Computed values

Crystal, Space group, System, Method, Remark, Result, measured
WCoPt2, I4/mmm, spins alternating (101) planes, PBEsol, -, atomic volume 13.8 Å3/atom, -
Ta7Cr, I4/mmm, -, MACE-MPA-0 (machine-learned potential), -, Voigt–Reuss–Hill shear modulus 45.96 GPa; aggregate Young's modulus Y (VRH) 128.6 GPa; C11 282.0 GPa; C12 187.9 GPa; C13 172.4 GPa; C33 282.8 GPa, -
C7H4F2Se, #11, -, HSE06+D3, -, lowest optical phonon frequency at Γ (imaginary shown as negative) 21.75 cm-1, -
AlBa4Ga3Mg4, #107, under uniaxial strain of +1.5% in the [110] direction, PBEsol, -, energy relative to the unstrained structure 0.730 meV/atom; tension-positive uniaxial stress 0.678 GPa, -
In4SnTe7, #164, at the lattice parameters of SnSb4Te7, revTPSS, -, electronic DOS in a window of about ±0.4 eV centered on the Fermi energy 0.356 states/eV per atom, -
chalcopyrite AgInSe2, #122, -, B1WC, -, strong-absorption onset (α = 10 μm⁻¹) 2.222 eV; R at 589 nm 24.61 %; optical constant n at 589 nm 2.905; extinction coefficient k at 589 nm 0.405; optical constant n at 193 nm 2.349; extinction coefficient k at 193 nm 1.479, "refractive index 2.62 (chalcopyrite, at 10600 nm)"
SrZrO3, Pnma, +1.2% uniaxial strain along [100], PET-OMAD-S (machine-learned potential), -, energy relative to the unstrained structure 1.215 meV/atom; tension-positive uniaxial stress 2.401 GPa, -
GaAs5, Cc, at 6 GPa, LDA, -, electronic DOS in a window of about ±0.4 eV centered on the Fermi energy 0.321 states/eV per atom, -
Y3Co3In, Cmcm, -, r2SCAN, -, calculated energy gap 0.00 eV, -
AgH2OCl, Pmma, +2% biaxial strain in the (001) plane, r²SCAN+D4, -, CBM effective mass 0.38 m₀, -
CaEuFe4Si4, Cmmm, -1% biaxial strain in the (010) plane, PBEsol, -, longest Fe bond length in the first coordination shell 2.257 angstrom; relative change in the (010) interplanar spacing 1.223 %, -
Au4MnSe4, I-42m, on the lattice of Au4MnTe4, r2SCAN, -, nearest-neighbor distance averaged over all atoms 2.587 angstrom; mean bond length between the Se site and its 5 nearest neighbours 2.731 angstrom, -
CdGa2Ti, #123, -, PET-MAD-S 1.6 (machine-learned potential), -, lowest optical phonon frequency at Γ (imaginary shown as negative) 106.7 cm-1, -
Si2W, #62, -1.6% (001) biaxial strain, PBEsol, -, "electronic DOS in a window of about ±0.4 eV centered on the Fermi energy 0.108 states/eV per atom; energy relative to the unstrained structure 10.58 meV/atom; average in-plane normal stress (+ tensile, − compressive) -7.764 GPa", -
C8H6Se2, #14, -, r²SCAN+D3(BJ), -, atomic volume 12.0 Å3/atom, -
C3Si5, #25, -, PET-OMAD-S (machine-learned potential), -, enthalpy of formation 0.46 eV atom⁻¹, -
HfMoN2, #187, P = 8 GPa, PET-OMat-S (machine-learned potential), -, atomic volume 10.8 Å3/atom, -
Ag2S3Si, #14, under uniaxial strain of +3% in the [010] direction, r2SCAN, -, length of lattice vector a 6.554 angstrom; unit-cell parameter b 6.848 angstrom; lattice constant c 13.10 angstrom; mass density 4.361 g/cc; nearest-neighbor distance averaged over all atoms 2.260 angstrom; minimum distance from Si to its nearest neighbors 2.094 angstrom, "unstrained Ag2S3Si (monoclinic, P21/c): density 4.3988 g/cm³ (calculated from X-ray cell)"
AlNaSe4Si, #82, -, PBEsol, -, harmonic mean of the directional hole effective masses 1.113 m₀; Voigt–Reuss–Hill shear modulus 11.83 GPa; aggregate Young's modulus Y (VRH) 30.26 GPa; C11 47.53 GPa; C12 10.67 GPa, -
O6Pt2Sn, #12, "+3% shear, axes [001] and [010]", HSE06+D3, -, calculated energy gap 3.28 eV, -
AuBa2O6Y, #123, "P4/mmm ordering, 67% unlike pairs", r²SCAN+D3(BJ)-ATM, doubtful, electronic DOS in a window of about ±0.4 eV centered on the Fermi energy 0.658 states/eV per atom, -
Ru5Si4Ta, #123, -, SOGGA, -, atomic volume 12.8 Å3/atom, -
NbPt6Ti, #123, -, r2SCAN, -, electronic DOS in a window of about ±0.2 eV centered on the Fermi energy 1.019 states/eV per atom, -
Cu2MgSSnTe3, #8, -, PBEsol, -, atomic volume 26.8 Å3/atom, -
Cl4Si, #217, P = 2 GPa, rVV10, -, calculated lowest direct bandgap 5.312 eV, -
MgRh2Si2Y, #164, -, HSE06, without LO-TO splitting, top zone-centre optical mode 379 cm-1, -
Al4AsBiPSb, #6, -, PBEsol, -, calculated energy gap 0.23 eV, -
BiCa2SbSeSr2, #107, -, r2SCAN, -, harmonic mean of the directional hole effective masses 0.347 m₀, -
AlSb2Se, #2, -, LDA, doubtful: it includes the strain energy of another functional's geometry, enthalpy of formation -0.25 eV atom⁻¹, -
Fe4CoSn2, R-3m, -, LAK, -, electronic DOS in a window of about ±0.2 eV centered on the Fermi energy 0.394 states/eV per atom; DOS spin polarization near E_F -35.22 %; largest on-site spin moment 2.917 μ_B, -
MnP-type AsMo, #62, -, HSE06, -, atomic volume 15.9 Å3/atom, -
As2AuIn3S2, #115, -, PET-MAD-S 1.6 (machine-learned potential), without LO-TO splitting, top zone-centre optical mode 285 cm-1, -